Computed values

We ran RPBE on rescaled rev-vdW-DF2 geometries on As in place of one Mo atom 4.1 Å below the Si-terminated Mo3Si(110) surface (remark: the same calculation in rev-vdW-DF2 missed its lab check on pure metals) and found that its ΔE for host + AsH3(g) → host with As in place of one Mo + 3/2 H2(g) + Mo(s) is 1.42 eV.